Computed values

Within r²SCAN, KNaYScS4 [P2/m] (remark: doubtful) is found to have an electron effective mass of 0.72 m_e.
ordered In0.25Ga0.5Al0.25P [I-4] was studied in r²SCAN, where its ε(0) equals 11.3.
FeGa2Te4 [P-42m] (under uniaxial strain of -2.4% in the [001] direction) was studied in WC (remark: not the ground state), where its net spin moment equals 0.56 μB per atom.
Within LDA+SOC, Al3P2As [P3m1] is found to have a computed electronic band gap of 1.16 eV.
Fr2Rb2CuAg3Te4 [Cm] was studied in r²SCAN, where its E_form equals -0.72 eV per atom.
Within RS-DDH+SOC, CdGeI4 [P2/m] is found to have a computed electronic band gap of 2.54 eV.
Within GGA-PBEsol, HfLi2 [P6/mmm] is found to have a directionally averaged resistivity–mean free path product of 12.83 10⁻¹⁶ Ω m², a resistivity–mean free path product in the basal plane of 15.73 10⁻¹⁶ Ω m², a (ρλ)_c of 9.378 10⁻¹⁶ Ω m², a Voigt-Reuss-Hill Poisson ratio ν_VRH of 0.235, a longitudinal wave velocity of the polycrystalline aggregate of 3.575 km/s and a transverse elastic wave velocity in the polycrystal of 2.104 km/s.
Within GGA-PBEsol, half-Heusler ScPtSb is found to have a Voigt-Reuss-Hill Poisson ratio ν_VRH of 0.297, a longitudinal wave velocity of the polycrystalline aggregate of 4.627 km/s, a transverse elastic wave velocity in the polycrystal of 2.487 km/s and a ΘD (elastic) of 299.9 K.